First-principles data

Zn3S2Se (space group C222, No. 21), -2.4% uniaxial strain along [010] by HSE06@PBE -> calculated bandgap energy 2.01 eV
Hf2N (space group P42/mnm) by DFT (PBEsol) -> a 5.289 Å, unit-cell edge length c 3.221 Å, ρ 13.68 g cm⁻³, average nearest-neighbour interatomic distance 2.210 Å, distance from hafnium to the closest atom in its first coordination shell 2.210 Å, longest Hf bond length in the first coordination shell 2.221 Å
CaF2-type CoSi2, -3% uniaxial strain along [111] by DFT (PBEsol) (remark: doubtful) -> strain-induced change in total energy 10.04 meV/atom
alpha-GaN by mBJ -> calculated bandgap energy 3.12 eV; vs experiment: band gap = 3.36 eV (bulk)
ZnSnN2 (space group R3m, No. 160) by PBE+D3 (remark: without LO-TO splitting) -> ω_max(Γ) 581 cm⁻¹
rock-salt TiC (space group Fm-3m, No. 225), -1% uniaxial strain along [001] by DFT (PBE) -> lowest Γ-point phonon frequency excluding acoustic modes (imaginary reported as negative) 511.0 cm⁻¹
Li3Cd (space group Fm-3m, No. 225) by revPBE -> volume 18.4 Å³/atom
Pd2GaSb (space group Pmn21, No. 31) by DFT (PBEsol) -> enthalpy of formation -0.54 eV atom⁻¹
InGa4P3Sb2 (space group Cm, No. 8) by DFT (PBEsol) -> me* 0.04 m_0
Ga5AlN6 (space group P3m1, No. 156), +2.4% biaxial strain in the (0001) plane, other dimensions held by r2SCAN meta-GGA -> calculated lowest direct bandgap 2.438 eV
Lu4Ti3O12 (space group R-3, No. 148) by SevenNet-l3i5 (machine-learned potential) -> bulk modulus B 159 GPa
PdSe (space group P63/mmc, No. 194) by optB86b-vdW -> near-Fermi-level density of states (DOS, window half-width ≈ 0.2 eV) 0.466 states/eV per atom, mean Fermi speed 4.857 10⁵ m/s
CdZnSi (space group P-6m2) by PET-MAD-S 1.6 (machine-learned potential) -> enthalpy of formation 0.30 eV atom⁻¹
TaNb3P4 (space group C2, No. 5), +3% biaxial strain in the (010) plane by DFT (PBEsol) -> volume 16.0 Å³/atom
AuNi3Ag2Sn2 (space group Pmm2, No. 25) by SevenNet-l3i5 (machine-learned potential) -> polycrystalline shear modulus in the Voigt-Reuss-Hill approximation 22.33 GPa, VRH-averaged elastic modulus E 63.27 GPa, Poisson's ratio (Hill) 0.417, longitudinal acoustic velocity (polycrystalline average) 3.819 km s⁻¹, shear sound speed (polycrystalline) 1.442 km s⁻¹, θD from elastic constants 193.4 K
Ba2RuTaO6 (space group Fm-3m, No. 225) by HSE06 hybrid DFT -> calculated bandgap energy 0.00 eV